As1 F2 O2 Sb1 in P-1 | the Bethe-Salpeter equation (on r²SCAN's bands) | Bethe-Salpeter binding energy E_b of the first singlet exciton 0.782 eV | energy offset ΔE of the lowest optically bright exciton from the lowest singlet state 35 meV | total oscillator strength per unit volume of the lowest-energy bright exciton 3.25 per nm³ | oscillator strength f of the lowest-energy bright exciton, maximized over light polarization 9.8 per nm³ | E(S_1) − E(T_1) 626.3 meV
NaInSBr2 in C2/c | r²SCAN+rVV10 | formation enthalpy -1.18 eV atom⁻¹
La1 Sc1 Zr1 in P-6m2 | r²SCAN | average volume per atom 27.8 Å³/atom
zinc gallium selenide in Pmm2 | G0W0 with spin-orbit coupling | calculated bandgap 1.65 eV; vs lab value: ZnGa2Se4 (phase not stated): band gap = 2.2 eV (298 K, approximate)
K3Na(SO4)2 in P-3m1 | HSE (remark: without LO-TO splitting) | highest phonon wavenumber at q = 0 (without LO–TO splitting) 1231 1/cm
In1 N1 Zr3 in Imma | GGA-PBEsol | net magnetization 0.00 μB per atom
As2 Se2 Te1 in R-3m | vdW-DF-cx | net magnetization 0.00 μB per atom
Bi1 H1 Li3 in Immm | optB86b-vdW | formation enthalpy -0.40 eV atom⁻¹
Li2PO2N in Cmc21, wavelength: 532 | crystal optics for second-harmonic generation (r²SCAN's bands, shifted to HSE06's gap) | walk-off angle along the optimal phase-matching direction at 532 nm 1.4 degrees | 532 nm birefringence 0.114 | shortest phase-matched second-harmonic wavelength 190 nm
In1 Li1 Zn1 in Pmma | r²SCAN | width of the hyperbolic energy window 0.00 eV | chroma √(a*² + b*²) 3 | color coordinate L* 87 | red–green coordinate a* -1 | b* (yellowness/blueness) -3 | minimum ħω_p over polarizations 4.68 eV
Au1 O2 Sc1 in R-3m | r²SCAN | average volume per atom 13.8 Å³/atom
Ba2 Ce1 O6 Pb1 in R-3 | r²SCAN+rVV10 | formation enthalpy -2.76 eV atom⁻¹
Cd1 Sn1 Y1 in I4/mmm | r²SCAN | intrinsic resistivity at 300 K 17.6 uOhm cm
Zr5Sb3Se in P63/mcm | r²SCAN | superconducting gap variation over the Fermi surface (r2SCAN) 56 % | clean-limit coherence length (r2SCAN) 68 nm | r2SCAN London penetration depth λ_L in the clean limit 84 nm | twice the first moment of the Eliashberg function α²F(ω) in r2SCAN 167 meV² | logarithmically averaged phonon energy ħω_log 12.7 meV
Cu1 Li2 Si1 in F-43m | GGA-PBEsol | average volume per atom 12.0 Å³/atom
Mg2AsI in R-3m | r²SCAN | net magnetization 0.00 μB per atom